* tetragonal SnO, oxygen-site hydrogen (H_O): HSE06 + a hydrogenic model with r2SCAN's band mass (remark: an unsure finite-size correction; this method missed its lab check) (+/0) donor level above the valence band 0.33 eV, (+/0) donor level below the conduction band 0.01 eV
* the reaction cyclo[CH(SiI2)CHCHCHCH]* → (Cp)* + SiI2* on Ni/Si-terminated NiSi(111): rev-vdW-DF2 Si-C separation at the saddle point for the dissociating bond 2.38 angstrom, ν‡ (magnitude of the imaginary frequency, fixed slab) 114 cm⁻¹, q_Bader(ads) at the TS -1.51 e, ZPVE correction to the forward barrier height -0.03 eV
* scandium and niobium co-doped ZrO₂, monoclinic P21/c polymorph, 12.5% and 12.5% of cation sites respectively, stress-free, one quasi-random Zr24Sc4Nb4O64 cell: r²SCAN (remark: not checked against measurements) tr(ε∞)/3 5.00
* gaseous AlCl(NMe3), name: chloro(trimethylamine)aluminium: ωB97M-V//ωB97X-D3(BJ) Al 3s contribution to the hole orbital after ionisation without geometry relaxation 54 %, Al 3p contribution to the hole orbital after ionisation without geometry relaxation 18 %, Cl 3p contribution to the hole orbital after ionisation without geometry relaxation 12 %, N 2p contribution to the hole orbital after ionisation without geometry relaxation 7 %, RMS radius of the orbital vacated by vertical ionization 1.9 angstrom
* low quartz (SiO₂), nitrogen–arsenic complex (N_O–As_Si), charge +1, spin 1/2, about C1 symmetry, nucleus: N with 1 As at 1.76 Å and 1 Si at 1.76 Å, part of the defect and with the most spin: r2SCAN on HSE06 geometries e²Qq/h (¹⁴N) -5.19 MHz, net spin within the atom's Voronoi cell 0.860 electrons
* reaction Ni(dmap)* → Ni(CH3N(CH3)CHCH(CH3)O)* + H* on Si-terminated NiSi2(111), dmap: 1-dimethylamino-2-propoxide: harmonic transition-state theory on RPBE//rev-vdW-DF2 (remark: the barrier may be too low, as DFT didn't follow the whole path) log10 kf(200 °C) in s⁻¹ -3.5, log10 kf(300 °C) in s⁻¹ -0.5, log10 kf(400 °C) in s⁻¹ 1.7, common logarithm of the rate constant of the back reaction in s⁻¹ per site, at 300 °C and unit coverages 3.6
* gaseous SbHBr, name: bromohydridoantimony: binary-encounter-Bethe (BEB) theory on Hartree-Fock orbitals with an ωB97M-V threshold (remark: not checked against measurements) maximum total electron-impact ionization cross section 9.34 Å², electron energy at which the ionization cross section peaks 55 eV
* L12 Cu₃Au, r2SCAN structure: r²SCAN ballistic conductance per unit area across the (001) plane 0.782 ×10¹⁵ S/m², ballistic conductance per unit area across the (110) plane 0.834 ×10¹⁵ S/m², ballistic conductance per unit area across the (111) plane 0.832 ×10¹⁵ S/m²
* oxygen-deficient Sc-doped rutile TiO₂ (2 Ti-site Sc and 1 O vacancy in 16 f.u.), lowest arrangement found, stress-free, space group P1: r2SCAN+rVV10 (remark: not checked against measurements; the rutile cell can't hold a distortion that may lower it) fraction of O character at the top of the valence band 0.98, fraction of Ti character at the bottom of the conduction band 0.91, fraction of O character at the bottom of the conduction band 0.08
* gaseous Ta(NtBu)Br, name: bromo(tert-butylimido)tantalum: B2GP-PLYP-D3(BJ)//ωB97X-D3(BJ) (remark: not checked against measurements; a ground state's spin is unsure) vertical ionization potential 6.93 eV, AIE 6.69 eV, vertical electron affinity 1.35 eV, EA_adiab 1.74 eV
* gaseous TeS2, name: tellurium disulfide: PBE0-D3(BJ)//ωB97X-D3(BJ) (remark: this method's mean absolute error is over its lab check's limit) EA_adiab 2.70 eV
* amorphous MoO₃ with 4.1 OH/nm² (model of the native oxide on Mo), reaction O-H* + MoO2Cl2 → O-MoOCl2(OH)*, 1.46 nm² cell: rev-vdW-DF2//r2SCAN+rVV10 (remark: r2SCAN+rVV10 missed its lab check on barriers; an approximate top, which may be no true saddle; one patch of a glass that a learned potential made) activation energy Ea referenced to the adsorbed state 0.53 eV, transition-state energy referenced to the reactants at infinite separation -0.23 eV